{"formula": "Ag2CdSiTe4", "sg": "I-42m, No. 121", "case": "antisite tellurium on the cadmium sublattice (Te_Cd), in the growth that favours it most", "xc": "r2SCAN+rVV10 with HSE06 band edges", "defect formation enthalpy with the Fermi energy at midgap [eV]": 0.93}